Simulation summary

inward diffusion of O at the Pd(111) surface, 1.7 O atoms/nm², from its most stable site on the surface to that up to 2.15 Å deep
functional: BEEF-vdW + harmonic transition-state theory on rescaled rev-vdW-DF2 geometries and vibrations
common logarithm of the first-order rate constant (s⁻¹) at 200 °C: -8.0
common logarithm of the first-order rate constant (s⁻¹) at 300 °C: -4.3
common logarithm of the first-order rate constant (s⁻¹) at 400 °C: -1.7